AlN (aluminum nitride), interstitial O atom, spin-polarized, total moment 1 μB at charge state -1 and 0 μB at charge state -2, not the lowest-energy structure but a metastable one at charge state -1 by HSE (remark: one charge is never the lowest (negative U); such values missed their lab check) → PL FWHM (0 K, electron capture, initial charge -1) 0.73 eV, emission FWHM at 0 K for hole capture in charge state -2 0.44 eV